First-principles data

hexagonal gallium nitride, nearest-neighbor Fe(Ga)–N(i) pair, charge +1, spin 5/2, about C1 symmetry, nucleus: Ga with 4 N at 1.93 to 1.96 Å, 3.17 Å from the atom with the most spin by PBEsol on HSE06 geometries (remark: a state with opposed spins is lower; not HSE06's ground state; the isotropic part lacks core polarization) → A_iso(⁶⁹Ga) 8.52 MHz, anisotropic part (A∥ − a_iso)/2 of the ⁶⁹Ga hyperfine interaction 1.13 MHz